Calculated properties

When (100) cleavage through a layer of substitutional Mn on Mo sites in Mo (molybdenum) (space group Im$\bar{3}$m) (Mn areal density 2.52 nm⁻², i.e. 1 per 4 in-plane primitive cells, uncharged cell, interlayer spacing 1.58 Å at the cut) is calculated with r2SCAN (remark: this method missed its lab check; r2SCAN probably overstates the clean faces' magnetism), the change in the relaxed work of separation per Mn atom (its segregation energy from the crystal to the new surface, negative if it embrittles) is -1.29 eV and the relative change in the relaxed work of separation (from the pure crystal's) is -7.7 %.
We ran r2SCAN+rVV10 on r2SCAN geometries on (111) cleavage through a layer of substitutional Mn on Co sites in CoSi$_{2}$ (cobalt disilicide) (space group Fm$\bar{3}$m) (CaF2-type structure, Mn areal density 2.05 nm⁻² or 1 per 4 in-plane primitive cells, neutral supercell, cut between layers spaced 1.53 Å, Si outermost on both faces) (remark: not checked against measurements) and found that its change in the relaxed work of separation per Mn atom (its segregation energy from the crystal to the new surface, negative if it embrittles) is -0.39 eV, its relative change in the relaxed work of separation (from the pure crystal's) is -3.3 % and its relaxed work of separation (both faces together) is 3.71 J/m².